Calculated properties

r²SCAN molecular dynamics run on H/Si(100)-(2×1) (1 H per dimer atom) + HCl (5.1 nm⁻²), recoil ejection of H from the surface, kick along the outward normal to the H atom, which has 1 H-Si bond to the surface and lies 1.55 Å below the highest atom, 1.18 nm² cell at 0 K, one trajectory after a recoil of 4.123 eV finished: PE gain (t = 1.98 fs) = 0.75 eV, PE gain (t = 4.31 fs) = 2.03 eV, PE gain (t = 7.44 fs) = 3.01 eV, PE gain (t = 12.57 fs) = 3.49 eV, PE gain (t = 25.32 fs) = 3.79 eV, PE gain (t = 62.42 fs) = 3.88 eV
PBEsol ΔSCF on HSE06 geometries run on amorphous Al2O3 film on amorphous InGaZnO4, Al atom (bonded to 3 O at 1.73 to 1.74 Å and 1 Cl at 2.18 Å; bonded to the added Cl; 3.9 Å into the amorphous Al2O3 from the interface) at an O vacancy with added Cl (charge +1; 2.1 Å into the amorphous Al2O3 from the interface) in a stack (remark: atoms' shifts narrowly missed their lab check; one small model of the interface; includes a wider rearrangement of the stack; the frozen core made Al's shifts 12% off in test molecules) finished: ΔBE(Al 2p) vs. the interior mean of defect-free amorphous Al2O3 = 0.30 eV, initial-state part of ΔE_B(Al 2p) w.r.t. the mean E_B of interior sites in amorphous Al2O3 with the defect absent = 0.35 eV, final-state term in ΔE_B(Al 2p), taking the interior mean of the defect-free amorphous Al2O3 as zero = -0.05 eV
GGA-PBEsol run on Zr4Al3 (#191), chemical (antisite) disorder, long-range order parameter 0.75, where 1 is ordered and 0 random finished: RMS atomic displacement from lattice sites = 0.15 angstrom, largest eigenvalue of the strain tensor relative to the volume-matched perfect crystal, in any cell, accurate to within 2 points = 0.7 %
r²SCAN on HSE06 geometries run on 4H-SiC, (V_{Si} + S_{C}) complex, 4H polytype, charge 0, spin 1, on the hexagonal site of C and the hexagonal site of Si, about Cs symmetry, nucleus: Si with 4 C at 1.83 to 1.90 Å, 1.83 Å from the atom with the most spin, mean of 2 alike (remark: the isotropic part lacks core polarization) finished: Fermi-contact hyperfine coupling a for silicon-29 = 12.9 MHz, anisotropic ²⁹Si hyperfine constant b (A∥ = a + 2b) = -0.14 MHz
HSE run on monoclinic HfO2 (P21/c), In on Hf's site next to Ta on Hf's site, in its lowest form at each charge (remark: the supercell may bias an open shell's anisotropy; not checked against measurements) finished: strain derivative of the defect formation energy, dE_f/dε, for biaxial tension in the (001) plane, q = +1, E_F at the VBM = 44 meV/%, dE^f/dε under [100] uniaxial tension, charge state +1, E_F = E_V = 18 meV/%
RPBE//rev-vdW-DF2 run on CHCCCHC on Ir(100) (remark: the same calculation in rev-vdW-DF2 missed its lab check) finished: ΔE_form (ref. CH4(g) and H2(g)) = 7.15 eV
transition-state theory with Eckart tunneling on PBE0-D3(BJ)//ωB97X-D3(BJ) run on gas-phase ligand exchange SiH(N(CH3)2)3 + AlCl3 → SiCl(N(CH3)2)3 + AlHCl2 (remark: not checked against measurements; the pair may be trapped as a complex) finished: log10 of the high-pressure-limit rate constant (cm³ molecule⁻¹ s⁻¹) at 100 °C = -17.7, log10 of the high-pressure-limit rate constant (cm³ molecule⁻¹ s⁻¹) at 200 °C = -17.3, log10 of the high-pressure-limit rate constant (cm³ molecule⁻¹ s⁻¹) at 300 °C = -17.0, log10 of the high-pressure-limit rate constant (cm³ molecule⁻¹ s⁻¹) at 400 °C = -16.8
ωB97M-V/SMD//B3LYP-D4 with no outer waters and a literature proton hydration energy run on aqueous deprotonation step [Sr(C6H5O7)(H2O)5]⁻ → [Sr(C6H5O7)(OH)(H2O)4]²⁻ + H⁺, ligand, in any protonation state: citrate (remark: this method missed its lab check; the method's mean absolute error on like measurements is 4.1 log units) finished: pK_a at 25 °C = 17.8, standard free energy of reaction (ΔG°_r, 25 °C) = 101.6 kJ mol⁻¹
ωB97M-V/SMD//B3LYP-D4 run on aqueous W-O scission with H2O2 as the etching species (no O-O cleavage, WO2(OH)-OWO2OH cluster for WO3), 3 further explicit waters, etchant at 1 mol/L, a path on which the metal first binds the new group (remark: this method missed its lab check; includes the metal's uptake of water; the metal may hold too few waters; forms with a further bridge, which can be much lower, were left out) finished: Gibbs energy ΔG at 25 °C of the third intermediate referenced to the separated reactants (uncleaved bond, new ligand other than water at the metal centre) = -54.4 kJ mol⁻¹, relative Gibbs energy of TS4 (hydrogen transfer, 25 °C, separated reactants taken as zero) = 4.0 kJ mol⁻¹, fourth-intermediate Gibbs energy measured from the separated reactants, with the bond whole and a new group other than water on the metal, 25 °C = -34.9 kJ mol⁻¹, Gibbs energy change from the separated reactants to the fifth transition state (W–O bond rupture) at 25 °C = -12.0 kJ mol⁻¹, free energy of the product complex with respect to the isolated reactants at 25 °C = -22.0 kJ mol⁻¹
GGA-PBEsol run on α-cristobalite SiO2(101) with 4.9 single silanols per nm², band of the bend of OH bonded to Si (mixed with the Si-O stretch of OH bonded to Si; bend of OH bonded to B; the highest in wavenumber of 3 such; 2 modes per cell) at the reacting site before the step B-O-H* + HfCl4 → B-O-HfCl3* + HCl (earlier: BCl3 binds at O-H and loses Cl as HCl, then H2O replaces the grafted group's Cl with OH, releasing HCl (twice)), 1.6 nm² cell (remark: such values missed their lab check in r2SCAN+rVV10) finished: intensity-weighted band centre (harmonic) = 986 cm-1
r²SCAN run on F-43m InP containing 3.1×10²⁰ cm⁻³ of N_P defects (1.56% of P sites), periodic array of neutral dopants, at the undoped r2SCAN+rVV10 lattice, no spin-orbit coupling (remark: the same calculation in HSE06 missed its lab check) finished: calculated change in E_g with doping (host-like valence edge to host-like conduction edge) = -0.268 eV
r²SCAN run on Ti substituting for Ni at the coincidence interface of Si-terminated NiSi2(111) with O-terminated α-quartz SiO2(0001), one solute atom per 0.88 nm², matched at 7:4 surface cells, rotated by 19.1°, SiO2 strained by 2.4% and 2.4% (remark: not checked against measurements; an idealized interface, with no sites tried inside the SiO2; the partner has distorted; the two sides sheared, so it depends on the coverage; the conductor would break within itself first; the bare oxygen-rich face may have a lower form) finished: free-surface segregation energy from its most stable form, off the lattice sites beside an empty Ni site, in bulk NiSi2 (negative if bound) (solute on the NiSi2 fracture surface) = -3.15 eV
rev-vdW-DF2 on r²SCAN+rVV10 geometries run on a-Y2Si2O7, reaction Si-O + NH3 → Si-NH2 + H-O of one molecule with one Si-O bond, at one 1.65 Å bond picked for a low product, with the attacked Si bonded to 4 O, and the leaving O to 1 Si and 2 Y at angles of 92° and 122° to the bond (remark: barely checked against measurements; a learned potential made the glass; other bonds change too; probably about 0.2 eV too low, to judge by coupled cluster on molecules; the search is unsure in glasses with a metal; includes the molecule's move from another atom, where it may react more easily) finished: E_TS − E(lowest state of the molecule beside the bond) = 0.73 eV
r²SCAN+rVV10 run on Ti-doped polar orthorhombic Hf0.75Zr0.25O2 (Pca2₁) with Ti on 6.25% of cation sites, stress-free, one quasi-random Hf23Zr7Ti2O64 cell, uniform polarization reversal through the tetragonal structure (remark: not checked against measurements) finished: ferroelectric switching barrier = 67.2 meV per formula unit, E_reversed − E_initial (dopants fixed in place) = 1.4 meV per formula unit, P_s along c (ΔP/2) = 54.0 μC/cm²
RPBE on r²SCAN geometries run on Bi substituting for Ta in amorphous Ta4N, mean over sites (remark: not checked against measurements; a learned potential made the glass; other atoms move most in some hops; some hops differ from the host atom's; only 2 sites gave a value; sites were chosen for an easy hop of the host's atom) finished: vacancy-hop activation energy relative to Ta self-diffusion (migration barrier difference minus binding energy) = -0.56 eV
rev-vdW-DF2 run on CH3OH(ads) → CH3O(ads) + H(ads) on Ru(0001) at a CO precoverage of 9.8 nm⁻², 1.02 nm² cell (remark: the barrier may be too high, as the path starts above the reactants' lowest state) finished: oxygen-hydrogen distance in the activated complex (bond being broken) = 1.35 angstrom, abs(ν_imag) at the TS, rigid slab = 1145 cm-1, q_Bader(ads) at the TS = -0.15 e, ΔZPE‡ (forward) = -0.22 eV
r²SCAN + one-dimensional multiphonon theory with HSE06 coupling run on wurtzite GaN (P63mc), P on N's site next to Sc on Ga's site, net spin 1 μB at charge +1 and 0 μB at charge 0 (remark: the pair isn't bound at some charges; one charge would lose its carrier to a band; such values missed their lab check badly, and real capture can be far faster) finished: direct nonradiative multiphonon hole capture cross section at room temperature, initial charge state 0 = 2.4e-18 cm²
r²SCAN+rVV10 run on P42/nmc tetragonal ZrO2 containing 3.12% calcium and 3.12% tungsten on the metal sites, stress-free, one quasi-random Zr30CaWO64 cell finished: mean Born effective charge on Ca atoms = 2.52 e, mean Born effective charge on Zr atoms = 5.45 e, mean Born effective charge on W atoms = 6.19 e, mean Born effective charge on O atoms = -2.69 e
GGA-PBEsol run on Zr on the Al site at the (112)[1-10] symmetric tilt grain boundary in θ-CuAl2, one solute atom per 0.83 nm² (remark: not checked against measurements; the fracture surfaces are metastable) finished: Rice-Wang change in work of separation per solute atom, solute left in its as-cleaved position (negative if embrittling) = 1.76 eV
HSE run on Aurivillius-phase SrBi2Ta2O9 (Cmc21), P on Bi's site (remark: the host's gap is unsure) finished: transition level (+2/0) above E_v = 2.91 eV, transition level (+2/0) below E_c = 0.85 eV
r²SCAN on HSE06 geometries run on alpha-Al2O3, (Hf_{Al} + Hf_{Al}) complex, charge 0, spin 1, about Ci symmetry, nucleus: Al with 6 O at 1.84 to 1.99 Å, 3.27 Å from the atom with the most spin, mean of 2 alike (remark: the ground state is unsure) finished: quadrupole coupling constant C_Q(²⁷Al) = -2.84 MHz, ∫(ρ↑ − ρ↓) dV over the atom's Voronoi cell = 0.005 electrons
GGA-PBEsol run on Ru at the Σ7 (321)[-111] symmetric tilt grain boundary in fcc Rh, one solute atom per 0.81 nm² (remark: only its sign in r2SCAN was checked against measurements) finished: Rice-Wang change in work of separation per solute atom, solute left in its as-cleaved position (negative if embrittling) = 0.56 eV
r²SCAN+rVV10 run on tetragonal (P42/nmc) Hf0.5Zr0.5O2 with K on 6.25% of the cation sites and compensating vacancies on 4.69% of the O sites, stress-free, one quasi-random Hf15Zr15K2O61 cell (remark: the tetragonal cell is distorted, and is tetragonal only on average) finished: mean Bader charge on K atoms = 0.81 e, mean Bader charge on Hf atoms = 2.72 e, mean Bader charge on Zr atoms = 2.69 e, mean Bader charge on O atoms = -1.36 e
LC-ωPBE-D3(BJ)/SMD//B3LYP-D4 run on wet-etch step in which aqueous OH⁻ and N(CH3)4⁺ together break the Si-Ge bond of the SiGe model SiH2(OH)-GeH3, 3 further explicit waters, etchant at 1 mol/L, its parts already together, associative path (remark: this method missed its lab check; ωB97M-V's barriers for Ge and SiGe are far above those from measured etch rates) finished: Gibbs free energy of activation ΔG‡ at 25 °C for the greatest climb from the reactants or any previously reached minimum = 49.2 kJ mol⁻¹, lg(k/s⁻¹) per bond from Eyring theory at 25 °C and c(preassociated etchant) = 1 mol/L = 4.2